Computed values

| formula | system | method | remark | C_Q (e²qQ/h) of ¹⁷O [MHz] |
|---|---|---|---|---|
| amorphous ternary oxide containing indium and zinc in a mole ratio of 5 to 1 | O atom (bonded to 3 In at 2.04 to 2.07 Å), quenched structure 3, no defects | HSE06 on r2SCAN geometries | such values missed their lab check; a learned potential made the glass | 5.36 |